compound & symmetry & experiment & method & remark & E_f [eV/atom] \\
\hline
CsTlSe & P4/nmm, No. 129 & - & SevenNet-0 (machine-learned potential) & doubtful: it relaxed to a cell whose proportions differ from the given one's by over 8% & -0.8 \\
Nb2Ni3 & I4/mmm, No. 139 & - & PET-OMat-S (machine-learned potential) & - & -0.1 \\
tungsten trioxide (WO3) & P-421m, No. 113 & WO3 (P21/c): formation enthalpy = -199 kcal/mol & r²SCAN & doubtful: it includes the strain energy of another functional's geometry & -2.3 \\
Ni3Ge4 & R-3m, No. 166 & - & MACE-MPA-0 (machine-learned potential) & - & -0.2 \\